When the gas-phase reaction Ta(iBu)F4 → TaHF4 + Me2C=CH2 is calculated with ωB97M-V//PBE0-D3(BJ) (remark: not checked against measurements), the molar enthalpy of reaction, Δ_rH_m, at 298 K is 121.7 kJ mol⁻¹, the Gibbs free energy of reaction at 298 K and 1 bar is 73 kJ mol⁻¹, the Gibbs free energy of reaction at 500 K and 1 bar is 38 kJ mol⁻¹ and the Gibbs free energy of reaction at 700 K and 1 bar is 3 kJ mol⁻¹.
When the gas-phase reaction La(OtBu)3 + NH3 → La(NH2)(OtBu)2 + tBuOH is calculated with ωB97M-V//PBE0-D3(BJ) (remark: not checked against measurements), the molar enthalpy of reaction, Δ_rH_m, at 298 K is 89.7 kJ mol⁻¹, the Gibbs free energy of reaction at 298 K and 1 bar is 75 kJ mol⁻¹, the Gibbs free energy of reaction at 500 K and 1 bar is 62 kJ mol⁻¹ and the Gibbs free energy of reaction at 700 K and 1 bar is 49 kJ mol⁻¹.
When the gas-phase reaction AlH2(N(CH3)2) → AlH(N(CH3)2) + H is calculated with r2SCAN+rVV10//PBE0-D3(BJ) (remark: not checked against measurements), the 298 K enthalpy of reaction is 341.2 kJ mol⁻¹.
We ran r2SCAN-D4//PBE0-D3(BJ) on the gas-phase reaction Al(EtCp)(CH3)2 → Al(cyclo[C(CH2CH2)CHCHCHCH])(CH3) + CH4 (remark: not checked against measurements) and found that its 298 K enthalpy of reaction is 61.4 kJ mol⁻¹.
When the gas-phase insertion NbH3Cp2 + SiH2 → NbH2(SiH3)Cp2 is calculated with ωB97M-V//ωB97X-D3(BJ) (remark: this method missed its lab check on transition metals' reaction enthalpies), the H(products) − H(reactants) at 298 K is -267.4 kJ mol⁻¹, the Δ<sub>r</sub>G(100 °C, 1 bar) is -205.2 kJ mol⁻¹, the Δ<sub>r</sub>G(200 °C, 1 bar) is -188.5 kJ mol⁻¹, the Δ<sub>r</sub>G(300 °C, 1 bar) is -172.0 kJ mol⁻¹ and the Δ<sub>r</sub>G(400 °C, 1 bar) is -155.5 kJ mol⁻¹.
We ran CCSD(T)//PBE0-D3(BJ) on the gas-phase reaction Al(CH3)2I → Al(CH2)I + CH4 (remark: not checked against measurements) and found that its 298 K enthalpy of reaction is 271.3 kJ mol⁻¹.
When the gas-phase reaction SiHMe(OEt)2 + H2O → SiH(OH)(OEt)2 + CH4 is calculated with CCSD(T)//PBE0-D3(BJ), the molar enthalpy of reaction, Δ_rH_m, at 298 K is -113.7 kJ mol⁻¹.
When the gas-phase reaction Hf(NMe2)4 + HF → HfF(NMe2)3 + HNMe2 is calculated with r2SCAN-D4//PBE0-D3(BJ) (remark: not checked against measurements), the molar enthalpy of reaction, Δ_rH_m, at 298 K is -122.2 kJ mol⁻¹.
When the gas-phase abstraction Ru(CH2CHCHCH2)(PhEt) + Cl → Ru(cyclo[C(CHCH3)CHCHCHCHCH])(CH2CHCHCH2) + HCl (PhEt: ethylbenzene) is calculated with PBE0-D3(BJ)//ωB97X-D3(BJ) (remark: the same calculation in ωB97M-V missed its lab check on transition metals' reaction enthalpies), the H(products) − H(reactants) at 298 K is -65.0 kJ mol⁻¹.
When the gas-phase reaction Al(CH3CH(CH3)O)(CH3)2 + SiF(OH)(OSiH3)2 → Al(OSiF(OSiH3)2)(CH3)2 + CH3CH(CH3)OH (second reactant: a molecular model of a silanol beside a fluoride; surface modeled: silica) is calculated with ωB97M-V//ωB97X-D3(BJ) (remark: not checked against measurements; the pair has a much lower bound form, so the molecule may stay on the site instead; the new group bends back onto the metal, which a surface may not allow), the H(products) − H(reactants) at 298 K is -32.6 kJ mol⁻¹, the Δ<sub>r</sub>G(100 °C, 1 bar) is -17.7 kJ mol⁻¹, the Δ<sub>r</sub>G(200 °C, 1 bar) is -14.7 kJ mol⁻¹, the Δ<sub>r</sub>G(300 °C, 1 bar) is -11.9 kJ mol⁻¹ and the Δ<sub>r</sub>G(400 °C, 1 bar) is -9.1 kJ mol⁻¹.
When the gas-phase reaction Al(CH2CHCH2)I2 → AlHI2 + CH2CCH2 is calculated with r2SCAN-D4//PBE0-D3(BJ) (remark: not checked against measurements), the 298 K enthalpy of reaction is 172.0 kJ mol⁻¹.
When the gas-phase reaction AlH(CH3)F → AlH(CH3) + F is calculated with r2SCAN-D4//PBE0-D3(BJ) (remark: not checked against measurements), the 298 K enthalpy of reaction is 652.8 kJ mol⁻¹.
We ran PW6B95-D3(BJ)//ωB97X-D3(BJ) (ωB97X-V for some structures) on the gas-phase oxidative addition MoCp(CO)(NO) + Si2H6 → Mo(SiH3)2Cp(CO)(NO) (remark: the same calculation in ωB97M-V missed its lab check on transition metals' reaction enthalpies) and found that its H(products) − H(reactants) at 298 K is -177.4 kJ mol⁻¹.
We ran CCSD(T)//PBE0-D3(BJ) on the gas-phase reaction Si2Cl6 → SiCl4 + SiCl2 (remark: not checked against measurements) and found that its 298 K enthalpy of reaction is 139.1 kJ mol⁻¹.
We ran ωB97M(2)//PBE0-D3(BJ) on the gas-phase reaction V(iPr)4 → VH(iPr)3 + propene (remark: not checked against measurements) and found that its molar enthalpy of reaction, Δ_rH_m, at 298 K is 111.6 kJ mol⁻¹.
When the gas-phase reaction SnCl3(NEtMe) → SnCl3(NHMe) + C2H4 is calculated with PBE0-D3(BJ) (remark: not checked against measurements), the molar enthalpy of reaction, Δ_rH_m, at 298 K is 95.9 kJ mol⁻¹ and the entropy change of the reaction at 298 K and 1 bar is 174 J/(mol K).